Simulation summary

crystal	space group	functional	formation energy [eV atom⁻¹]
VFe6Ni7	P4/mmm	PET-OMat-S (machine-learned potential)	-0.07